DFT results

Ta3FeRu4 (No. 47) by DFT (r2SCAN) -> formation energy from the elements -0.34 eV per atom
Sr3Ce2HfN6 (C2/m) by DFT (r2SCAN) -> formation energy from the elements -1.45 eV per atom
La5RuSi2 (No. 55) by DFT (r2SCAN) -> formation energy from the elements -0.60 eV per atom
Ag2AlSn (No. 123) by DFT (r2SCAN) -> formation energy from the elements 0.09 eV per atom
Zr2BiAs (No. 160) by DFT (r2SCAN) -> formation energy from the elements -0.92 eV per atom
Ca2PtPuO6 (No. 12) by r²SCAN+U -> formation energy from the elements -2.57 eV per atom
B-type Eu2O3 by DFT (r2SCAN) -> formation energy from the elements -3.11 eV per atom; vs experiment: formation enthalpy -1651.4 kJ/mol (monoclinic, 298 K)
Rb3Cu2F7 (No. 139) by r²SCAN+U -> formation energy from the elements -2.48 eV per atom
Ti6Ga2N (No. 123) by DFT (r2SCAN) -> formation energy from the elements -0.75 eV per atom
Sr6CuRu2O12 (No. 12) by DFT (r2SCAN) -> formation energy from the elements -2.32 eV per atom
V12Co3Ni (No. 47) by DFT (r2SCAN) -> formation energy from the elements -0.16 eV per atom
Cs2Te4O9 (No. 122) by DFT (r2SCAN) -> formation energy from the elements -1.33 eV per atom
Ba3CeMgS6 (R-3c) by r²SCAN+rVV10 -> formation energy from the elements -2.26 eV per atom
Sc3MgCu8 (No. 156) by DFT (r2SCAN) -> formation energy from the elements -0.23 eV per atom
V12PdPt3 (Pmmm) by DFT (r2SCAN) -> formation energy from the elements -0.41 eV per atom
Ca2MgZn4Al3 (P-4m2) by DFT (r2SCAN) -> formation energy from the elements -0.25 eV per atom
RbNaAgAs (P21/m) by r²SCAN+rVV10 -> formation energy from the elements -0.43 eV per atom
Na2MnTiF8 (No. 65) by r²SCAN+U -> formation energy from the elements -3.27 eV per atom
C13H11IN2O4S (No. 2) by r²SCAN+rVV10 -> formation energy from the elements -0.12 eV per atom
SiPBr (No. 31) by r²SCAN+rVV10 -> formation energy from the elements -0.46 eV per atom
Sc2Fe3Ru (No. 166) by DFT (r2SCAN) -> formation energy from the elements -0.28 eV per atom
C13H13ClN2O2 (No. 4) by r²SCAN+rVV10 -> formation energy from the elements -0.22 eV per atom
Ni4PtZn (No. 65) by DFT (r2SCAN) -> formation energy from the elements -0.15 eV per atom
Ta2Co3Ge (No. 194) by DFT (r2SCAN) -> formation energy from the elements -0.23 eV per atom